DFT results

formula & space group & theory & vL (polycrystal) [km/s] & transverse elastic wave velocity in the polycrystal [km/s] & Debye temperature from elastic constants [K] \\
\hline
Hf4Ti2SiGe3 & Amm2 & DFT (PBEsol) & 5.236 & 3.101 & 395.1 \\
BaCaZnIn & F-43m & PET-OMat-S (machine-learned potential) & 3.133 & 1.716 & 178.7 \\